Crystal; Space group; Theory; Result
HfTiVN3; P3m1; WC; theoretical energy gap 0.00 eV
Hg4Te3Se; P-43m; PBEsol+D3(BJ); energy relative to the composition-weighted average of HgTe and HgSe in their F-43m forms 7.687 meV atom⁻¹